Calculated properties

Task: estimate the r2SCAN result for CoTi$_{5}$Sb$_{3}$ (space group P6$_{3}$/mcm) (remark: With all its spins parallel, the crystal lies 4.5 meV per spin above this order in r2SCAN, which is far less than in the model. So its spins don't follow the model, and none of these values can be relied on).
Answer: Neel temperature 167 K and Curie Weiss temperature -85 K